DFT results

- bare MgO(100) surface, surface Mg atom (bonded to 4 O, and to 2 F of the adsorbate; 0.2 Å above the adsorbate-free surface's top heavy atom) beside reacted F2 (split into 2 × F (on Mg)), surface coverage 0.71 nm⁻²: PBEsol ΔSCF on r2SCAN+rVV10 geometries (remark: its lab check passed, but had no case like this; other products may be lower) core-level Mg 2p3/2 binding-energy shift (relative to the substrate's own line) 0.97 eV
- Si₃N₄ (amorphous, 4.3 NH₂ + 4.3 NH per nm²), Mg atom (bonded to 6 C, and to 2 N of the surface) of intact adsorbed MgCp2, surface coverage 0.86 nm⁻²: HSE06 ΔSCF on r2SCAN+rVV10 geometries (remark: not checked against measurements; one small patch, and a learned potential made the glass; the surface is metastable, as it has a lower form; partly dissociated, with a bond stretched by over 18%) core-level Mg 2p3/2 binding-energy shift (relative to Mg bonded to 10 C in gaseous MgCp2) -2.39 eV